Simulation summary

We ran r²SCAN+rVV10 on Ni_5 cluster on the clean AlN(10-10) surface (lowest heaped or upright form) (remark: the program warned about an electronic state) and found that its shortest Ni-Ni distance in the cluster is 2.24 angstrom, its shortest bond length to surface N is 2.00 angstrom, its Bader net charge on the supported cluster (positive = electron-deficient) is -0.43 e, its net spin magnetisation of the cluster by Hirshfeld partitioning is 0.0 μB and its binding energy of the cluster to the surface, relative to the free cluster in the same frozen geometry (positive if bound) is 7.83 eV.

When a 5-atom Ni cluster on graphene (lowest flat-lying form) is calculated with r²SCAN+rVV10, the shortest Ni-Ni distance in the cluster is 2.25 angstrom, the shortest bond length to surface C is 1.94 angstrom, the Bader net charge on the supported cluster (positive = electron-deficient) is 0.94 e, the net spin magnetisation of the cluster by Hirshfeld partitioning is 0.1 μB and the binding energy of the cluster to the surface, relative to the free cluster in the same frozen geometry (positive if bound) is 1.57 eV.

When Ni_3 cluster on the clean TiN(100) surface (lowest heaped or upright form) is calculated with r²SCAN+rVV10, the shortest Ni-Ni distance in the cluster is 2.23 angstrom, the shortest bond length to surface N is 1.80 angstrom, the Bader net charge on the supported cluster (positive = electron-deficient) is -0.40 e, the net spin magnetisation of the cluster by Hirshfeld partitioning is 1.1 μB and the binding energy of the cluster to the surface, relative to the free cluster in the same frozen geometry (positive if bound) is 5.29 eV.

We ran r²SCAN+rVV10 on cluster of 6 Ni atoms on freestanding single-layer MoS2 with one S vacancy per 16 top-layer S sites (lowest flat-lying form) (remark: the flat form isn't level) and found that its shortest Ni-Ni distance in the cluster is 2.34 angstrom, its shortest bond length to surface S is 2.07 angstrom, its Bader net charge on the supported cluster (positive = electron-deficient) is 1.13 e, its net spin magnetisation of the cluster by Hirshfeld partitioning is 1.1 μB and its binding energy of the cluster to the surface, relative to the free cluster in the same frozen geometry (positive if bound) is 11.26 eV.

We ran DFT (PBEsol) on a 6-atom Ni cluster on bare cubic TaN(100), distorted (lowest flat-lying form) (remark: a soft, vacancy-free slab, unlike the real crystal; the flat form isn't level) and found that its shortest Ni-Ni distance in the cluster is 2.29 angstrom, its shortest bond length to surface N is 1.85 angstrom, its Bader net charge on the supported cluster (positive = electron-deficient) is -0.98 e, its net spin magnetisation of the cluster by Hirshfeld partitioning is 0.0 μB and its binding energy of the cluster to the surface, relative to the free cluster in the same frozen geometry (positive if bound) is 11.86 eV.

We ran r²SCAN+rVV10 on Ni cluster with 5 atoms on Ag(111) (lowest flat-lying form) and found that its shortest Ni-Ni distance in the cluster is 2.30 angstrom, its shortest bond length to surface Ag is 2.55 angstrom, its Bader net charge on the supported cluster (positive = electron-deficient) is 0.23 e, its net spin magnetisation of the cluster by Hirshfeld partitioning is 4.5 μB and its binding energy of the cluster to the surface, relative to the free cluster in the same frozen geometry (positive if bound) is 6.90 eV.

When a 4-atom Ni cluster on Cu(111) (lowest flat-lying form) is calculated with r²SCAN+rVV10, the shortest Ni-Ni distance in the cluster is 2.32 angstrom, the shortest bond length to surface Cu is 2.37 angstrom, the Bader net charge on the supported cluster (positive = electron-deficient) is 0.07 e, the net spin magnetisation of the cluster by Hirshfeld partitioning is 3.6 μB and the binding energy of the cluster to the surface, relative to the free cluster in the same frozen geometry (positive if bound) is 7.79 eV.